According to DFT-PBE, ordered Mg₀.₅Zn₀.₅F₂ in Cmmm, No. 65 has an electron effective mass of 0.51 mₑ.

According to DFT-PBEsol, Rb2SeCl3I3 in R3m has an electron effective mass of 0.41 mₑ.

At the PBE+D3 level, ordered Mg₀.₂Zn₀.₈S in R3m, No. 160 (ε_biax = +3% in the (0001) plane, all other strains zero) shows an electron effective mass of 0.18 mₑ.

According to DFT (r2SCAN), La₂Ti₂O₇ in Cmc2₁, No. 36 ([010]–[100] shear strain: +1.2%) has an electron effective mass of 1.55 mₑ.

At the DFT (r2SCAN) level, CdSnSi₂O₆ in C2/c, No. 15 (ε_biax = +2.4% in the (001) plane, all other strains zero) shows an electron effective mass of 1.64 mₑ.

At the DFT-PBEsol level, SiGeN₂O in P2₁, No. 4 (ε_biax = +2% in the (100) plane, all other strains zero) shows an electron effective mass of 0.41 mₑ.

According to GLLB-SC, Ti₂Si₃C₅ in P3m1, No. 156 (P = 4 GPa) has an electron effective mass of 0.82 mₑ.

According to PBE+D3(BJ), InSbNP in P3m1, No. 156 (ε_biax = -1% in the (0001) plane) (remark: doubtful: the gap is so narrow that the bands may be inverted) has an electron effective mass of 0.45 mₑ.

At the DFT (r2SCAN) level, Pb₃AsPO₈ in R3m, No. 160 (P = 4 GPa) shows an electron effective mass of 0.60 mₑ.

At the DFT-PBEsol level, KCs3BrICl2 in P4/mmm (+3% shear strain between [001] and [100]) shows an electron effective mass of 0.40 mₑ.

According to DFT-PBEsol, LiGaS₂ in P2₁, No. 4 has an electron effective mass of 0.36 mₑ.

According to DFT-PBE, Sn2GeSi7 in Cm has an electron effective mass of 0.26 mₑ.

According to GLLB-SC, wurtzite MgSe ([0001]–[112̄0] shear strain: +3.6%) has an electron effective mass of 0.24 mₑ.

According to rev-vdW-DF2, PbSn3O4 in Cm has an electron effective mass of 0.31 mₑ.

At the r²SCAN+SOC level, Sc₂Ge₂Te₅ in P3̄m1, No. 164 shows an electron effective mass of 0.20 mₑ.

At the PBE+D3(BJ) level, InGaSe2 in P63mc shows an electron effective mass of 0.08 mₑ.

According to DFT (r2SCAN), YNbO₄ in P4̄m2, No. 115 (P = 12 GPa) (remark: doubtful) has an electron effective mass of 0.66 mₑ.

At the DFT-PBEsol level, YSc₂AlN₄ in I4/mmm, No. 139 (+3% [100] uniaxial strain) (remark: doubtful: the gap is so narrow that the bands may be inverted) shows an electron effective mass of 0.24 mₑ.

At the rev-vdW-DF2 level, ordered W₀.₇₅Mo₀.₂₅Te₂ in P6̄m2, No. 187 (+2.4% [112̄0] uniaxial strain) (remark: doubtful) shows an electron effective mass of 0.49 mₑ.

At the PBE+D3(BJ) level, Zn₃Bi₂S₂Cl₈ in C2/m, No. 12 shows an electron effective mass of 0.76 mₑ.

At the DFT-PBEsol level, TaNbO₅ in Pm, No. 6 (+2% [001] uniaxial strain) (remark: doubtful) shows an electron effective mass of 0.66 mₑ.

According to DFT (r2SCAN), rock salt LiCl (P = 12 GPa) has an electron effective mass of 0.39 mₑ.

According to DFT-PBEsol, Li4CaSe2I2 in P4/mmm has an electron effective mass of 0.62 mₑ.

According to GFN1-xTB (tight binding), WMoS4 in P-6m2 (+2% uniaxial strain along [11-20], other dimensions held) (remark: doubtful: it relaxed to a cell whose proportions differ from the given one's by over 8%) has an electron effective mass of 0.82 mₑ.